Computed values

RPBE//r2SCAN+rVV10 run on α-cristobalite SiO2(101) with 4.9 single silanols per nm², etch step (*O)3SiF + HCl(g) + H2O(g) → (*O)2SiClF + *OH + H2O(g) (HCl breaking the Si-O back bond, with H2O as the proton's relay), 1.63 nm² cell (remark: not checked against measurements; a proton is already shared or passed in the adsorbed state) finished: coadsorption energy E_coads of both reactant molecules (negative = bound) = -0.44 eV